First-principles data

Compound, Case, Functional, Remark, Result
"O vacancy near the interface of a HfO2 and SiO2 bilayer on Si(001), HfO2 outermost", "1.6 Å into the amorphous HfO2 from interface 2, the first interface of SiO2 with HfO2, at a site bonded to 3 Hf, Fermi level at the VBM of Si, against O2 molecules", r2SCAN, one site in one model; not checked against measurements, formation energy for a defect charge of +1 4.64 eV; formation energy for a defect charge of -1 7.37 eV
Cu(acac) adsorbed on Al-terminated θ-CuAl2(001), acac: acetylacetonate, rev-vdW-DF2, this method missed its lab check; the surface itself rearranges, "formation energy ΔE_f with respect to solid copper and gaseous CH4, H2O and H2 3.20 eV"
BCl2(ads) on B-precovered Ru(0001) with an B areal density of 23.6 × 10^14 cm⁻², lateral cell area: 1.02 nm², RPBE//rev-vdW-DF2, the same calculation in rev-vdW-DF2 missed its lab check on clean surfaces; the layer has a lower arrangement that the search missed; the search may have missed a lower arrangement of the layer, "energy of formation from HCl(g), BH3(g) and H2(g) -2.10 eV"
CH(ads) on I-precovered Ir(111) with an I areal density of 5.8 × 10^14 cm⁻², lateral cell area: 1.03 nm², optB88-vdW//rev-vdW-DF2, the same calculation in rev-vdW-DF2 missed its lab check on clean surfaces, "formation energy relative to CH4(g) and H2(g) 0.94 eV; E_ads − E_ads(clean surface), positive if weaker 0.45 eV"
Hf(HN(CH3)2)(N(CH3)2)N adsorbed on Hf/N-terminated HfN(100), -, optB88-vdW//rev-vdW-DF2, the same calculation in rev-vdW-DF2 missed its lab check; the program warned about an electronic state, "formation energy ΔE_f with respect to solid hafnium and gaseous CH4, NH3 and H2 0.35 eV"
chlorine substituting for oxygen in amorphous indium gallium zinc oxide (In:Ga:Zn = 2:2:1), "O site, original bond lengths Ga–O 1.93 Å, In–O 2.09 and 2.15 Å, Zn–O 2.15 Å, E_F at the CBM, referenced to ½Cl2 and ½O2", HSE06 (relaxed in HSE06), a learned potential made the glass; not checked against measurements; one site in one model, energy of formation for charge state +1 2.64 eV
F on O's site in amorphous In-Ga-Zn oxide (In:Ga:Zn = 1:2:1), "at an O site originally bonded to Zn at 1.93 Å, Zn at 1.94 Å, Zn at 2.01 Å, Ga at 2.02 Å, Fermi level at the conduction band minimum, against ½F2 and ½O2", r2SCAN, a learned potential made the glass; not checked against measurements; one site in one model, energy of formation for charge state +1 -1.37 eV
O interstitial in an amorphous In-Zn mixed oxide (In:Zn = 1:3 by moles of metal), "at a site where it rests at charge 0 as a peroxide ion, with O bonded to Zn at 2.12 Å, In at 2.16 Å, and O bonded to Zn at 1.99 Å, Zn at 2.04 Å, Zn at 2.13 Å, Fermi level at the conduction band minimum, against ½O2", r2SCAN, "a learned potential made the glass; not checked against measurements, and a related check on crystals missed; a single hole may be bound too weakly; one site in one model", energy of formation for charge state -1 -0.01 eV
F_O in a-Ga2O3, "O site originally coordinated by three Ga at 1.86, 1.89 and 1.96 Å, Fermi level at the CBM, relative to ½F2 and ½O2", r2SCAN, a learned potential made the glass; not checked against measurements; one site in one model; includes a lasting rearrangement of the glass, energy of formation for charge state -1 0.70 eV
CoH adspecies on the Si termination of CoSi2(111), -, rev-vdW-DF2, this method missed its lab check, formation energy relative to Co(s) and H2(g) -0.45 eV
W((CH3)3CN)2(CH3NCH2)(N(CH3)2) adsorbed on W(110), -, r2SCAN+rVV10//rev-vdW-DF2, the same calculation in rev-vdW-DF2 missed its lab check, "formation energy ΔE_f with respect to solid tungsten and gaseous CH4, NH3 and H2 6.00 eV"
C* on Al/Ir-terminated IrAl(110), -, r2SCAN+rVV10//rev-vdW-DF2, the same calculation in rev-vdW-DF2 missed its lab check, formation energy relative to CH4(g) and H2(g) 2.56 eV
chlorine substituting for oxygen in amorphous InGaZnO4 generated with a cooling rate of 270 K/ps, "relative to half a molecule each of Cl2 and O2, electron chemical potential at the CBM, O site with original nearest neighbours Ga at 1.90, 2.04 Å and In at 2.12, 2.30 Å", r2SCAN, a learned potential made the glass; not checked against measurements; one site in one model; includes a lasting rearrangement of the glass, energy of formation for charge state +1 2.06 eV
TaF2 adspecies on the Si termination of TaSi2(10-12), -, optB88-vdW//rev-vdW-DF2, the same calculation in rev-vdW-DF2 missed its lab check, "formation energy relative to Ta(s), HF(g) and H2(g) -2.84 eV"
AlI2 adspecies on the Al termination of Al3Ti(110), -, rev-vdW-DF2, this method missed its lab check, "formation energy relative to Al(s), HI(g) and H2(g) -3.59 eV"
CH2CHCCH2 on the (111) surface of rhodium, -, rev-vdW-DF2, this method missed its lab check, formation energy relative to CH4(g) and H2(g) 2.93 eV
an O vacancy near the interface of orthorhombic Hf0.5Zr0.5O2(100) on amorphous SiO2, "5.8 Å into the amorphous SiO2 from interface 2, at a site bonded to 2 Si, Fermi level at the VBM of orthorhombic Hf0.5Zr0.5O2, against O2 molecules", HSE06, one site in one model; not checked against measurements, formation energy for a defect charge of +2 2.50 eV; formation energy for a defect charge of +1 3.74 eV; formation energy for a defect charge of 0 4.61 eV
self-trapped holes (a peroxide at charge +2) in amorphous In-Ga-Zn oxide (In:Ga:Zn = 1:4:1), "on atoms within a few Å of an O site at the top of the valence band, originally bonded to Ga at 1.82 Å, Zn at 2.00 Å, In at 2.12 Å, Fermi level at the conduction band minimum, against the perfect film", DD-PBE0, "a learned potential made the glass; not checked against measurements, and a related check on crystals missed; one site in one model", energy of formation for charge state +2 5.63 eV
Ti(CH3CH(CH3)O)3(NH3) adsorbed on N/Ti-terminated TiN(100), -, rev-vdW-DF2, this method missed its lab check, "E_form (ref. Ti(s), CH4(g), H2O(g), NH3(g), H2(g)) -0.19 eV"
Si-terminated hexagonal MoSi2(10-11) with adsorbed SiBrI, -, RPBE//rev-vdW-DF2, "the same calculation in rev-vdW-DF2 missed its lab check; the surface itself rearranges; some starts fell apart, so it may be short-lived", "E_form using HBr, SiH4, HI and H2 gases as references -1.70 eV"
Mo((CH3)3CN)2(N(CH3)2)N adsorbed on Mo/N-terminated β-Mo2N(001), -, r2SCAN+rVV10//rev-vdW-DF2, the same calculation in rev-vdW-DF2 missed its lab check; the program warned about an electronic state, "formation energy ΔE_f with respect to solid molybdenum and gaseous CH4, NH3 and H2 4.43 eV"
V_O containing one H in amorphous In_2Ga_1Zn_2O_x, "site-averaged, E_F at the CBM, relative to ½O2 and ½H2", HISS, a learned potential made the glass; not checked against measurements, energy of formation for charge state +1 3.52 eV
interstitial H near the interface of SiO2 on the polar faces of 4H-SiC, "0.3 Å into the amorphous SiO2 from interface 2, the C face, (000-1), of 4H-SiC against SiO2, bonded to 1 C + 1 Si at charge +1, bonded to 1 Si at charge -1, Fermi level at the VBM of 4H-SiC, against H2 molecules", HISS, one site in one model; not converged with the cell's size; its depth differs with its charge; not checked against measurements, formation energy for a defect charge of -1 4.28 eV
zinc on the hafnium site near the interface of a-HfO2 on a-InGaZn4O7, "4.7 Å into the amorphous HfO2 from interface 1, at a site bonded to 7 O, Fermi level at the VBM of amorphous InGaZn4O7, against hcp Zn and hcp Hf", r2SCAN, one site in one model; not checked against measurements, formation energy for a defect charge of 0 8.79 eV